Pd3Cd (I4/mmm) was studied in anisotropic Eliashberg theory in PBEsol, where its anisotropic Eliashberg T$_{c}$ equals 0.1 K. Within anisotropic Eliashberg theory in PBEsol, pyrite-type silicon diphosphide (Pa$\bar{3}$, No. 205) is found to have an anisotropic Eliashberg T$_{c}$ of 0.0 K. PdSb$_{5}$ (P$\bar{3}$m1, No. 164) was studied in anisotropic Eliashberg theory in PBEsol, where its anisotropic Eliashberg T$_{c}$ equals 5.6 K. Within anisotropic Eliashberg theory in PBEsol, BeSb2 (P-3m1) is found to have an anisotropic Eliashberg T$_{c}$ of 0.0 K. Within anisotropic Eliashberg theory in PBEsol, ScIr2Si2 (I4/mmm) is found to have an anisotropic Eliashberg T$_{c}$ of 0.2 K. C$_{2}$CaNa (Imm2, No. 44) was studied in anisotropic Eliashberg theory in PBEsol, where its anisotropic Eliashberg T$_{c}$ equals 0.0 K. Within anisotropic Eliashberg theory in PBEsol, AlBe$_{2}$Pd$_{2}$Sc (Cmmm, No. 65) is found to have an anisotropic Eliashberg T$_{c}$ of 4.2 K. LaScS2 (R-3m) was studied in anisotropic Eliashberg theory in PBEsol, where its anisotropic Eliashberg T$_{c}$ equals 0.1 K. Po$_{2}$Pt (P$\bar{3}$m1, No. 164) was studied in anisotropic Eliashberg theory in PBEsol, where its anisotropic Eliashberg T$_{c}$ equals 0.1 K. Within anisotropic Eliashberg theory in PBEsol, Cu$_{3}$Ta$_{2}$Ti$_{2}$ (P6/mmm, No. 191) is found to have an anisotropic Eliashberg T$_{c}$ of 3.0 K. Within anisotropic Eliashberg theory in PBEsol, PtCu3Be4 (Im-3m) is found to have an anisotropic Eliashberg T$_{c}$ of 2.8 K. Al$_{2}$Pd$_{2}$Sr (I4/mmm, No. 139) was studied in anisotropic Eliashberg theory in PBEsol, where its anisotropic Eliashberg T$_{c}$ equals 0.6 K.